Q: What does r2SCANh give for 1:2 ordered perovskite barium magnesium tantalate?
A: The formation enthalpy is -3.32 eV atom⁻¹.

Q: What does DFT (r2SCAN) give for SrIn5O8 (F-43m)?
A: The formation enthalpy is -1.92 eV atom⁻¹.